Calculated properties

[LAK ΔSCF on r2SCAN geometries] amorphous In-Ga-Zn-O (In:Ga:Zn = 1:1:2), Zn atom (with a share of the trapped electrons; neighbours O at 1.97, 2.01 and 2.49 Å; nearest metal Ga at 2.58 Å; 1.67 Å from the defect) at an O vacancy with one H 2.2 Å away (charge -1; as H on metal; the missing O was bonded to 2 Ga and 1 Zn; the metals nearest to the vacant site are Ga at 1.6 Å, Zn at 1.7 Å, Ga at 2.7 Å, Zn at 3.1 Å and Zn at 3.2 Å) (remark: not checked against measurements; a learned potential made the glass; metals trap two of the electrons, and in HSE06 such forms are almost never as stable as charge +1; includes a lasting rearrangement of the glass; without the cell's charged background, about 0.2 eV higher per unit of positive charge): Zn 2p core-level binding energy shift relative to the Zn average in the defect-free film = 0.06 eV
[r2SCAN ΔSCF] amorphous In-Ga-Zn-O (In:Ga:Zn = 1:2:1), Zn atom (neighbours O at 1.85, 1.90 and 2.00 Å; nearest metal Zn at 2.82 Å; 2.08 Å from the defect) at an O vacancy (charge +2; the missing O was bonded to 2 Ga and 1 Zn; nearest metals Zn at 2.1 Å, Ga at 2.3 Å, Ga at 2.9 Å, Ga at 3.0 Å and Zn at 3.7 Å) (remark: not checked against measurements; a learned potential made the glass; without the cell's charged background, about 0.2 eV higher per unit of positive charge): Zn 2p core-level binding energy shift relative to the Zn average in the defect-free film = 0.83 eV
[HSE06 ΔSCF on r2SCAN geometries] amorphous Ga-Zn mixed oxide with a molar Ga-to-Zn ratio of 1:1, Zn atom (neighbours O at 1.91, 1.94 and 2.03 Å; H at 1.64 Å; nearest metal Zn at 2.99 Å; 1.64 Å from the defect) at an O vacancy with one H 4.0 Å away (charge -1; as H on metal; the missing O was bonded to 2 Ga and 2 Zn; the metals nearest to the vacant site are Ga at 1.3 Å, Zn at 1.8 Å, Zn at 2.1 Å, Zn at 3.2 Å and Zn at 3.4 Å) (remark: not checked against measurements; a learned potential made the glass; metals trap two of the electrons; without the cell's charged background, about 0.2 eV higher per unit of positive charge): Zn 2p core-level binding energy shift relative to the Zn average in the defect-free film = -0.49 eV
[HSE06 ΔSCF on r2SCAN geometries] amorphous In-Ga-Zn oxide (In:Ga:Zn = 1:3:2), Zn atom (with a share of the trapped electrons; neighbours O at 1.99, 2.03 and 2.18 Å; nearest metal In at 2.72 Å; 1.41 Å from the defect) at an O vacancy (charge 0; the missing O was bonded to 2 In and 2 Zn; nearest metals Zn at 1.4 Å, In at 1.8 Å, Zn at 2.3 Å, In at 3.1 Å and Zn at 3.2 Å) (remark: not checked against measurements; a learned potential made the glass): Zn 2p core-level binding energy shift relative to the Zn average in the defect-free film = 0.21 eV
[LAK ΔSCF on r2SCAN geometries] amorphous Ga-Zn mixed oxide with a molar Ga-to-Zn ratio of 2:1, Zn atom (neighbours O at 1.89, 1.96, 1.98 and 2.05 Å; nearest metal Ga at 2.98 Å; 2.34 Å from the defect) at interstitial H (charge +1; as a hydroxyl; nearest metals Zn at 2.3 Å, Ga at 2.4 Å, Zn at 2.5 Å, Ga at 2.7 Å and Ga at 3.2 Å) (remark: not checked against measurements; a learned potential made the glass; includes a lasting rearrangement of the glass; without the cell's charged background, about 0.2 eV higher per unit of positive charge): Zn 2p core-level binding energy shift relative to the Zn average in the defect-free film = 0.19 eV
[HSE06 ΔSCF on r2SCAN geometries] amorphous In-Ga-Zn-O (In:Ga:Zn = 1:3:6), Zn atom (with a share of the trapped electrons; neighbours O at 1.93, 2.04 and 2.06 Å; nearest metal Ga at 2.53 Å; 1.64 Å from the defect) at an O vacancy (charge 0; the missing O was bonded to 1 Ga and 3 Zn; nearest metals Ga at 1.6 Å, Zn at 1.6 Å, Zn at 2.1 Å, Zn at 2.4 Å and Ga at 3.4 Å) (remark: not checked against measurements; a learned potential made the glass): Zn 2p core-level binding energy shift relative to the Zn average in the defect-free film = 0.02 eV
[PBEsol ΔSCF on r2SCAN geometries] sapphire (aluminum(III) oxide), Zn atom occupying an Al lattice site paired with a Hf atom occupying an Al lattice site, charge 0, atom: Zn with 6 O at 1.90 to 2.31 Å, part of the defect (remark: such values missed their lab check, which had only other elements): Zn 2p binding energy minus that of zinc substituting for aluminum in charge state -1 = 0.71 eV
[r2SCAN ΔSCF] zinc-blende ZnS (F-43m), Cl on S's site, charge +1, atom: Zn with 3 S at 2.28 to 2.29 Å and 1 Cl at 2.57 Å, 2.6 Å from the defect (remark: such values missed their lab check, which had only other elements): ΔBE(Zn 2p) vs. defect-free bulk = 0.78 eV, Zn 2p BE shift due to initial-state effects, relative to the perfect lattice = 0.68 eV, final-state relaxation contribution to the Zn 2p BE shift from the perfect-lattice value = 0.10 eV